β-Si3N4 (P63/m), Ti on Si's site next to a vacancy of N, charge +1, on the N site with 3 Si at 1.73 Å by r²SCAN (remark: such values missed their lab check) => initial-state N 1s BE shift vs. pristine bulk (one atom, 3.6 Å from defect center) 0.67 eV
gallium nitride (GaN), nearest-neighbor O<sub>N</sub>–Va<sub>Ga</sub> pair, defect charge of -2 by r²SCAN (remark: such values missed their lab check) => N 1s binding-energy shift from the defect-free crystal in the initial-state approximation (average of 3 atoms 2.7 Å from the defect center) -2.21 eV, N 1s binding-energy shift from the defect-free crystal in the initial-state approximation (average of 2 atoms 3.7 Å from the defect center) -0.49 eV, N 1s binding-energy shift from the defect-free crystal in the initial-state approximation (average of 2 atoms 3.9 Å from the defect center) -0.53 eV
aluminum nitride (AlN), Ag<sub>Al</sub> defect, defect charge of -2 by r²SCAN (remark: such values missed their lab check) => mean N 1s BE shift vs. defect-free bulk in the initial-state approximation (3 atoms 2.2 Å from the defect centre, lower-valued of 2 groups at this distance) -1.87 eV, initial-state chemical shift of the nitrogen 1s binding energy, referenced to the perfect lattice, for the atom with the higher value of 2 distinct kinds lying 2.2 Å from the centre of the defect -1.51 eV
Si<sub>2</sub>N<sub>2</sub>O (Cmc2<sub>1</sub>, orthorhombic), nearest-neighbor B<sub>Si</sub>–N<sub>O</sub> pair, defect charge of +2 by r²SCAN (remark: such values missed their lab check; the ground state's spin is unsure) => initial-state N 1s BE shift vs. pristine bulk (one atom, 0.8 Å from defect center) 4.36 eV, initial-state N 1s core-level binding-energy shift relative to the perfect crystal (single atom 2.0 Å from the defect center, lower value of the 2 inequivalent sites at that distance) 1.98 eV, initial-state chemical shift of the nitrogen 1s binding energy, referenced to the perfect lattice, for the atom with the higher value of 2 distinct kinds lying 2.0 Å from the centre of the defect 4.43 eV, initial-state N 1s BE shift vs. pristine bulk (one atom, 2.1 Å from defect center) 1.66 eV, initial-state O 1s BE shift vs. pristine bulk (one atom, 3.3 Å from defect center) 1.35 eV, initial-state N 1s BE shift vs. pristine bulk (one atom, 3.4 Å from defect center) 0.98 eV